First-principles data

r2SCAN+rVV10 predicts that a tetragonal PbTiO3(001) thin film (space group P4mm) with gold (001) top and bottom electrodes shorted together (16 cation planes thick, ending in TiO2 below and PbO above, fcc Au strained to fit the film, abrupt single-domain model, polarized toward the top interface, at the interface that the polarization points toward) (remark: not checked against measurements; the electrode is strained by up to 5.7%) has an areal density of contacts from the film's Pb to the electrode's Au of 6.6 per nm², a shortest length of contacts from the film's Pb to the electrode's Au of 2.79 Å and a mean length of contacts from the film's Pb to the electrode's Au of 2.79 Å.